1. Ti$_5$Co$_4$Cu (1 1 0) (space group P4/mmm, No. 123), 8.3 Å thick film: r2SCAN+rVV10 (remark: doubtful) vacuum work function 4.2 eV